First-principles data

Calculations on an O atom (bonded to 2 Ga and 1 Zn; 3.18 Å from the defect) at an O vacancy holding one H (charge -1; as H on metal; the missing O was bonded to 1 Ga and 3 Zn; nearest metals Zn at 1.7 Å, Zn at 1.9 Å, Ga at 2.2 Å, Zn at 2.6 Å and Ga at 3.2 Å) in amorphous GaZnO_x (Ga/Zn = 1/1) with LAK on r²SCAN geometries (remark: such values missed their lab check; a learned potential made the glass; metals trap two of the electrons) yield a quadrupole coupling C_Q of ¹⁷O of 4.85 MHz. Calculations on the band of the O-H stretch of weakly hydrogen-bonded OH bonded to Si (one mode per cell) at the reacting site before the step O-SiMe3* + MgCp2 → O-Mg(C5H5)* + Si(C5H5)Me3 (earlier: SiMe3(NMe2) binds at O-H and loses NMe2 as HNMe2) on (101) surface of α-cristobalite SiO$_{2}$ with 4.9 Q³ silanols/nm² (in-plane cell area of 1.6 nm²) with PBEsol (remark: such values missed their lab check in r2SCAN+rVV10) yield a harmonic wavenumber of 3601 cm-1. Calculations on a niobium atom occupying a titanium lattice site (Nb$_\text{Ti}$) in titanium(III) nitride (Fm$\bar{3}$m, cubic) (chemical potentials bounded by the elemental phases or spontaneous vacancy formation, competing compounds not considered) with PBEsol on r²SCAN geometries (remark: not checked against measurements) yield a solution energy (Ti-rich, Nb from bulk Nb) of 0.43 eV and a solution energy (N-rich, Nb from bulk Nb) of -2.11 eV. Calculations on CH3CHI adsorbed on Mo(110) precovered with 5.3 Br per nm² (1.12 nm² cell) with rev-vdW-DF2 (remark: an adsorbed state may be short-lived) yield a net Bader charge on the adsorbate of 0.03 e, a work function change on adsorption of -0.26 eV and a highest harmonic wavenumber of the adsorbate of 3066 cm-1.